Computed values

Task: estimate the r2SCAN meta-GGA result for a (101)-oriented surface of tetragonal CsN3.
Answer: surface energy 0.21 J/m²

Measurements on PbO2 (P42/mnm) find a cohesive energy of 970.7 kJ/mol (298.15 K, atomisation enthalpy at 298 K). Measurements on PbO2 (β, P42/mnm) find a density of 9.375 g/cm³ (single crystal).
Task: estimate the r2SCAN meta-GGA result for PbO2 [P4_2/nmc].
Answer: density 10.14 g/cm³, cohesive energy 3.74 eV/atom and states at Fermi level 0.017 per eV per atom

Task: estimate the r2SCAN meta-GGA result for a (106)-oriented surface of BaSrYCu4O8 [Amm2].
Answer: surface energy 0.95 J/m²

Task: estimate the r2SCAN meta-GGA result for NiIr6Ge14 [Im-3m].
Answer: volume 15.9 Å³ per atom

Q: What does r2SCAN+U give for Sr7Cu4Tc6O21 [C2/m]?
A: The volume is 12.8 Å³ per atom.

Q: What does r2SCAN meta-GGA give for Ga4Si [Pmma]?
A: The calculated band gap is 0.00 eV.

Q: What does r2SCAN meta-GGA give for NaLiNb2O4 [P-3m1]?
A: The net magnetic moment is 0.00 μB per atom.

As measured, AlPO4 (trigonal, P3121) has a density of 2.556 g/cm³ (single crystal, 298 K).
Q: What does r2SCAN meta-GGA give for AlPO4 [R3m]?
A: The density is 2.00 g/cm³, the energy above competing phases is 212 meV/atom and the cohesive energy is 5.70 eV/atom.

Q: What does r2SCAN meta-GGA give for LiBeP [P4/nmm]?
A: The shear modulus is 46 GPa and the Young's modulus is 112 GPa.

Task: estimate the r2SCAN meta-GGA result for CaCrAs [P4/nmm].
Answer: density 4.42 g/cm³, energy above competing phases 33 meV/atom, cohesive energy 3.65 eV/atom and states at Fermi level 0.08 per eV per atom

Task: estimate the r2SCAN+U result for RbMnO2 [I-42d].
Answer: bulk modulus 46 GPa

Task: estimate the r2SCAN+rVV10 result for CuSeS3 [P3m1].
Answer: net magnetic moment 0.00 μB per atom